{"formula": "WNi5Cu3 intermetallic", "sg": "Pmmn, No. 59", "case": "(001) facet", "xc": "RPBE", "DFT-RPBE adsorption energy Ead of molecularly adsorbed H2O [eV]": -0.21}
{"formula": "TaW2Pt intermetallic", "sg": "P4/nmm, No. 129", "case": "(001) facet", "xc": "RPBE", "DFT-RPBE adsorption energy Ead of molecularly adsorbed H2O [eV]": -0.18}
{"formula": "LaGa6 intermetallic", "sg": "C2/m, No. 12", "case": "(201) facet", "xc": "RPBE", "DFT-RPBE adsorption energy Ead of molecularly adsorbed H2O [eV]": -0.48}
{"formula": "Rh3Cd2P", "sg": "P4132", "case": "(110) surface", "xc": "RPBE", "DFT-RPBE adsorption energy Ead of molecularly adsorbed H2O [eV]": -0.28}